Computed values

[r²SCAN] HfNi12Zn3 intermetallic (P4/mmm, #123): energy of formation = -0.20 eV/atom
[r2SCAN+rVV10] SrPtAs (strontium platinum arsenide) (P2_13, #198), (110) surface plane: surface energy = 0.97 J/m2
[r²SCAN] Ba2In2Bi3 intermetallic (Cmcm, #63): net moment = 0.00 μB/atom
[HSE06, on the structure from r2SCAN+rVV10, of the electrons alone, at long wavelengths] Ba2CoO3 (Immm): birefringence = 0.026, refractive index = 2.073
[r2SCAN with the coupling to phonons] Zr4TiN5 (zirconium titanium nitride) (I4/m, #87): Sommerfeld coefficient γ in r2SCAN, with any correction for spin-orbit coupling = 17.45 mJ/(mol K²)
[a photodiode's simulation (drift-diffusion, with HSE06's gap and AMSET on r2SCAN's bands)] YMoN3 (yttrium molybdenum nitride) (C2/c, #15): quantum efficiency at 355 nm = 100 %
[r2SCAN+U] LiNbO3-type nickel titanium trioxide: density = 5.08 g/cm³, energy above competing phases = 10 meV/atom; vs measured: NiTiO3 (R-3): density = 5.08 g/cm³
[r²SCAN] SrZn2N2 (strontium zinc nitride) (P-3m1, #164): bulk modulus = 122 GPa
[r²SCAN] MgMo2O4 (magnesium molybdenum oxide) (I-4m2, #119): net moment = 0.00 μB/atom
[r²SCAN] Mo2SbS2 (P2_1/m, #11): net moment = 0.00 μB/atom
[r²SCAN] Sr5Nb3O13 (strontium niobium oxide) (P6_3/m, #176) (remark: without LO-TO splitting): top optical phonon = 855 cm-1
[r2SCAN, with HSE06's ε∞] CrScTeO6 (P-31c, #163): highest vibration at Γ, with the longitudinal shift = 768 cm⁻¹, static birefringence = 0.105